Task: estimate the r²SCAN+rVV10 result for orthorhombic Sn2GeS3 (Pnma).
Answer: ΔE_f -0.44 eV per atom

Q: What does r2SCAN give for monoclinic ScZr23N32 (Pm)?
A: The decomposition energy (negative if stable) is 28 meV atom⁻¹.